DFT results

At the PBEsol+D3 level, a 2D sheet of GaSe (gallium selenide) shows an electron affinity χ of 3.54 eV.
According to GGA-PBE, the (110) surface of CuAlTe2 in I-42d (4.3 Å film) has an electron affinity χ of 3.62 eV.